First-principles data

Compound	Space group	System	Method	Remark	Result
α-Al2O3	R-3c	Ca on Al's site next to N on O's site, in its lowest form at each charge	HSE	the supercell may bias an open shell's anisotropy; not checked against measurements	change in formation energy at a hydrostatic volume change of -1.5% (charge -1, Fermi level at the valence band top) 366 meV; change in formation energy at a hydrostatic volume change of +1.5% (charge -1, Fermi level at the valence band top) -360 meV; change in formation energy at -2% biaxial strain in the (001) plane (charge -1, Fermi level at the valence band top) 844 meV; change in formation energy at +2% biaxial strain in the (001) plane (charge -1, Fermi level at the valence band top) -1046 meV; change in formation energy at -1% strain under uniaxial stress along [100] in the most favourable orientation (charge -1, Fermi level at the valence band top) 143 meV; change in formation energy at +1% strain under uniaxial stress along [100] in the most favourable orientation (charge -1, Fermi level at the valence band top) -189 meV
monoclinic HfO2	P21/c	lutetium on the hafnium site complexed with titanium on the hafnium site, in its lowest form at each charge	HSE	the supercell may bias an open shell's anisotropy; not checked against measurements	change in formation energy at a hydrostatic volume change of -1.5% (charge 0) -3 meV; change in formation energy at a hydrostatic volume change of +1.5% (charge 0) -5 meV; change in formation energy at -2% biaxial strain in the (001) plane (charge 0) 21 meV; change in formation energy at +2% biaxial strain in the (001) plane (charge 0) -64 meV; change in formation energy at -1% strain under uniaxial stress along [100] (charge 0) 19 meV; change in formation energy at +1% strain under uniaxial stress along [100] (charge 0) -24 meV
cubic GaAs	-	magnesium on the gallium site complexed with selenium on the arsenic site, in its lowest form at each charge	HSE	-	change in formation energy at a hydrostatic volume change of -1.5% (charge 0) 58 meV; change in formation energy at a hydrostatic volume change of +1.5% (charge 0) -58 meV; change in formation energy at -2% biaxial strain in the (001) plane in the most favourable orientation (charge 0) 78 meV; change in formation energy at +2% biaxial strain in the (001) plane in the most favourable orientation (charge 0) -99 meV; change in formation energy at -1% strain under uniaxial stress along [110] in the most favourable orientation (charge 0) 17 meV; change in formation energy at +1% strain under uniaxial stress along [110] in the most favourable orientation (charge 0) -27 meV
4H-SiC	-	magnesium on the silicon site complexed with phosphorus on the carbon site, in its lowest form at each charge	HSE	not checked against measurements	change in formation energy at a hydrostatic volume change of -1.5% (charge 0) 384 meV; change in formation energy at a hydrostatic volume change of +1.5% (charge 0) -378 meV; change in formation energy at -2% biaxial strain in the (001) plane (charge 0) 1079 meV; change in formation energy at +2% biaxial strain in the (001) plane (charge 0) -1081 meV; change in formation energy at -1% strain under uniaxial stress along [100] in the most favourable orientation (charge 0) 192 meV; change in formation energy at +1% strain under uniaxial stress along [100] in the most favourable orientation (charge 0) -243 meV
alpha-quartz SiO2	P3221	Al on Si's site next to As on Si's site, in its lowest form at each charge	HSE	not checked against measurements	change in formation energy at a hydrostatic volume change of -1.5% (charge 0) 12 meV; change in formation energy at a hydrostatic volume change of +1.5% (charge 0) -10 meV; change in formation energy at -2% biaxial strain in the (001) plane (charge 0) 30 meV; change in formation energy at +2% biaxial strain in the (001) plane (charge 0) -22 meV; change in formation energy at -1% strain under uniaxial stress along [100] in the most favourable orientation (charge 0) -14 meV; change in formation energy at +1% strain under uniaxial stress along [100] in the most favourable orientation (charge 0) -22 meV
2H-AlN	-	hafnium on the aluminum site complexed with magnesium on the aluminum site, in its lowest form at each charge	HSE	not checked against measurements	change in formation energy at a hydrostatic volume change of -1.5% (charge -1, Fermi level at the valence band top) 283 meV; change in formation energy at a hydrostatic volume change of +1.5% (charge -1, Fermi level at the valence band top) -279 meV; change in formation energy at -2% biaxial strain in the (001) plane (charge -1, Fermi level at the valence band top) 819 meV; change in formation energy at +2% biaxial strain in the (001) plane (charge -1, Fermi level at the valence band top) -872 meV; change in formation energy at -1% strain under uniaxial stress along [100] in the most favourable orientation (charge -1, Fermi level at the valence band top) 148 meV; change in formation energy at +1% strain under uniaxial stress along [100] in the most favourable orientation (charge -1, Fermi level at the valence band top) -159 meV
hexagonal GaN	-	tin on the gallium site complexed with an interstitial hydrogen atom, in its lowest form at each charge	HSE	the pair may not be bound; not checked against measurements	change in formation energy at a hydrostatic volume change of -1.5% (charge +2, Fermi level at the valence band top) 210 meV; change in formation energy at a hydrostatic volume change of +1.5% (charge +2, Fermi level at the valence band top) -205 meV; change in formation energy at -2% biaxial strain in the (001) plane (charge +2, Fermi level at the valence band top) 532 meV; change in formation energy at +2% biaxial strain in the (001) plane (charge +2, Fermi level at the valence band top) -255 meV; change in formation energy at -1% strain under uniaxial stress along [100] in the most favourable orientation (charge +2, Fermi level at the valence band top) 142 meV; change in formation energy at +1% strain under uniaxial stress along [100] in the most favourable orientation (charge +2, Fermi level at the valence band top) -47 meV